Calculated properties

| Formula | Space group | System | Method | Remark | Result |
|---|---|---|---|---|---|
| monoclinic HgZn3Te3S | No. 8 | - | DFT (r2SCAN) | - | CBM effective mass 0.10 mₑ |
| rhombohedral FrFeF6 | No. 166 | - | DFT (PBEsol) | - | maximum local spin moment 2.240 μ_B |
| rhombohedral SrCaRhGa | No. 160 | - | DFT (PBEsol) | - | elastic stiffness coefficient c13 14.50 GPa; elastic stiffness coefficient c33 27.57 GPa; elastic stiffness coefficient c44 6.48 GPa; unscreened plasma energy averaged over polarisation directions 3.881 eV; bare in-plane plasma frequency ωp,ab 4.078 eV; c-axis Drude plasma frequency 3.453 eV |
| tetragonal MgCdS2 | No. 122 | - | DFT (r2SCAN) | - | static k value 7 |
| tetragonal AgCd2AlSe4 | No. 121 | - | N12 | - | CBM effective mass 0.10 mₑ |
| tetragonal NiIn2 | No. 140 | - | hybrid DFT (HSE06) | - | D(E) averaged from about 0.4 eV below to about 0.4 eV above EF 0.358 states/eV per atom |
| tetragonal MgIn2GeN4 | No. 121 | on the lattice of MgIn2SnN4 | DFT (r2SCAN) | - | calculated minimum direct band gap 0.829 eV |
| Li2Ba2ZrS5 | C2/m | - | DFT (LDA) | - | calculated E_gap 0.9 eV |
| trigonal CsLaSe2 | No. 164 | - | DFT (LDA) | - | volume 34 Å³/atom |
| ScInGa2N4 | I-4 | - | vdW-DF-cx | - | volume 13 Å³/atom |
| tetragonal TiInSb | No. 129 | - | DFT (PBEsol) | - | D(E) averaged from about 0.2 eV below to about 0.2 eV above EF 0.848 states/eV per atom; Voigt–Reuss–Hill shear modulus 39.53 GPa; aggregate Young's modulus Y (VRH) 103.3 GPa; elastic stiffness coefficient c11 136.5 GPa; elastic stiffness coefficient c12 89.68 GPa; elastic stiffness coefficient c13 51.11 GPa |
| BaMg2P2 | Fddd | - | DFT (LDA) | - | calculated E_gap 0.7 eV |
| orthorhombic Ti3WO8 | No. 71 | - | SevenNet-l3i5 (machine-learned potential) | - | volume 11 Å³/atom |
| In2Ga3BAs6 | Pmm2 | - | DFT (PBEsol) | - | calculated E_gap 0.0 eV |
| InAlN2 | R-3m | +1.6% biaxial strain in the (11-20) plane | DFT (LDA) | - | energy relative to the unstrained structure 7.893 meV/atom; mean in-plane stress σ∥ (positive = tensile) 7.436 GPa |
| orthorhombic Mn2FeNi | No. 25 | - | MEAM (force field) | - | bulk elastic modulus 154 GPa |
| monoclinic Sc4Mn5RuSn2 | No. 12 | - | DFT (PBEsol) | - | net magnetic moment μ 0.8 μB per atom |
| triclinic ZnGaAlSeS2Te | No. 1 | - | hybrid DFT (HSE06) | - | CBM effective mass 0.23 mₑ |
| Sr2Mn2OTe2F2 | I4/mmm | - | vdW-DF2 | - | volume 22 Å³/atom |
| orthorhombic Mg3MnFe2Pt6 | No. 65 | - | DFT (PBEsol) | not the ground state; doubtful: it relaxed to a cell whose proportions differ from the given one's by over 8% | volume 15 Å³/atom |
| monoclinic CsAg2TlCl4 | No. 10 | - | r2SCAN+D4 | - | volume 28 Å³/atom |
| orthorhombic ZnHg4SSe4 | No. 44 | - | Stillinger-Weber (force field) | - | Voigt–Reuss–Hill shear modulus 21.85 GPa; aggregate Young's modulus Y (VRH) 58.33 GPa; Poisson's ratio (Hill) 0.334; vL (polycrystal) 3.387 km/s; shear sound speed (polycrystalline) 1.690 km/s; Debye characteristic temperature from elastic data 189.6 K |
| tetragonal CoNi2 | No. 139 | +1% biaxial strain in the (001) plane | optB88-vdW | - | volume 11 Å³/atom |
| orthorhombic La2FeMo3C4 | No. 21 | - | DFT (LDA) | - | D(E) averaged from about 0.4 eV below to about 0.4 eV above EF 0.670 states/eV per atom |